First-principles data

At the PBEsol on rescaled r2SCAN geometries level, the Ta_Mo-H_i pair in Mo in #229 (108-site supercell, 2.85 Å apart, sharing 2 host neighbours, H beside 4 Mo) (remark: not checked against measurements) shows a binding energy (positive if they attract) of 0.050 eV.
According to PBEsol on rescaled r2SCAN geometries, the Ta_Ru-N_i pair in Ru in #194 (96-site supercell, 4.29 Å apart, sharing 1 host neighbour, N beside 6 Ru) (remark: not checked against measurements; may not be converged with the k-mesh) has a binding energy (positive if they attract) of -0.017 eV.